First-principles data

formula; system; theory; remark; overall reaction energy per atom removed [eV]
bare wurtzite ZnO(10-10); reaction Zn* + 2 CH3OH(g) → Zn vacancy holding 2 H + Zn(OCH3)2(g) at a top Zn atom (originally bonded to 3 O), 1.34 nm² cell; HSE06-D3(BJ)//r²SCAN+rVV10; r2SCAN+rVV10 missed its lab check on which materials etch; 1.06
NiCl2(10-14) slab; reaction Ni* + 2 Cl* + CH3CN(g) → Ni vacancy + NiCl2(CH3CN)(g) at a top Ni atom (originally bonded to 5 Cl), 1.44 nm² cell; HSE06-D3(BJ)//r²SCAN+rVV10; not checked against measurements; 2.35